With vdW-DF3-opt1, we obtain for Zr4NbGa3 (space group I4/mcm) a density of states within about 0.4 eV of the Fermi energy of 0.982 states/eV per atom. With r2SCAN, we obtain for a neutral tellurium-site vacancy (V_Te) in La₆Bi₃SbTe₂ (space group C2/m, No. 12) (supercell size: 36 atoms) a density of states within about 0.4 eV of the Fermi energy of 0.449 states/eV per atom. Calculations on a neutral zirconium-site vacancy (V_Zr) (next to 2 Ge and 2 P) in Zr₄GeP₂ (space group P2₁/m, No. 11) (supercell size: 28 atoms) with r2SCAN yield a density of states within about 0.4 eV of the Fermi energy of 0.512 states/eV per atom. Calculations on substitutional arsenic on the germanium site (As_Ge) (site 2 of 3) in Ca₂ZrPt₃Ge₄ (space group P4̄m2, No. 115) (dopant: As, 12.5%) with LDA yield a density of states within about 0.4 eV of the Fermi energy of 0.427 states/eV per atom. Calculations on Mn2FePtNi4Pd4 (space group P1) with PBEsol yield a density of states within about 0.4 eV of the Fermi energy of 0.836 states/eV per atom, a spin polarization P close to the Fermi level of -13.85 %, a maximum local spin moment of 3.632 μ_B and a mixing enthalpy with respect to Cm Mn₂FePtNi₈ and Cm Mn₂FePtPd₈ of 38.92 meV atom⁻¹. With rev-vdW-DF2, we obtain for a neutral Hf vacancy (site 1 of 2) in Hf2Zr2MoC5 (space group R3m) (30-atom cell) (remark: doubtful: the cells may differ in a second way, such as a distortion that only some of them made, so their differences needn't come from the stated change) a density of states within about 0.4 eV of the Fermi energy of 0.366 states/eV per atom. Calculations on substitutional cadmium on the nickel site (Cd_Ni) (4-fold site) in CuCo₃Ni₂S₈ (space group R3m, No. 160) (1 out of 4) with r2SCAN yield a density of states within about 0.4 eV of the Fermi energy of 0.368 states/eV per atom. With PBEsol, we obtain for substitutional silver on the platinum site (Ag_Pt) (4-fold site) in Sr₂RuPt₃Ge₄ (space group P4̄m2, No. 115) (1 out of 9) (remark: doubtful: it relaxed to a cell whose proportions differ from the given one's by over 8%) a density of states within about 0.4 eV of the Fermi energy of 0.451 states/eV per atom. With r2SCAN, we obtain for TaWN₂ (space group Cmc2₁, No. 36) a density of states within about 0.4 eV of the Fermi energy of 0.398 states/eV per atom. Calculations on a neutral rhodium-on-bismuth antisite defect (Rh_Bi) (site 3 of 4) in Y₄Rh₃Bi₈ (space group P4̄m2, No. 115) (supercell size: 30 atoms) with LDA yield a density of states within about 0.4 eV of the Fermi energy of 0.739 states/eV per atom. With r2SCAN+SOC, we obtain for substitutional gallium on the aluminum site (Ga_Al) in Rh₂CuAl (space group P4/mmm, No. 123) (1 out of 8) a density of states within about 0.4 eV of the Fermi energy of 0.811 states/eV per atom. Calculations on Sr₂RuRhSi₂ (space group P4̄m2, No. 115) with r2SCAN yield a density of states within about 0.4 eV of the Fermi energy of 0.491 states/eV per atom. Calculations on substitutional phosphorus on the carbon site (P_C) in beta-Mn-type Mo₃Al₂C (1 out of 4) with PBEsol yield a density of states within about 0.4 eV of the Fermi energy of 0.670 states/eV per atom. With PBEsol+SOC, we obtain for substitutional gold on the silver site (Au_Ag) in La₂PdAgGe₂ (space group P6̄m2, No. 187) (dopant: Au, 25%) (remark: doubtful) a density of states within about 0.4 eV of the Fermi energy of 0.669 states/eV per atom. With HISS, we obtain for Mg₄La₂RhAg (space group Amm2, No. 38) a density of states within about 0.4 eV of the Fermi energy of 0.477 states/eV per atom. With BEEF-vdW, we obtain for Cs substituting for Ba in Ba2IrPt3Ge4 (space group P-4m2) (1 in 8) (remark: doubtful: the cells may differ in a second way, such as a distortion that only some of them made, so their differences needn't come from the stated change) a density of states within about 0.4 eV of the Fermi energy of 0.551 states/eV per atom.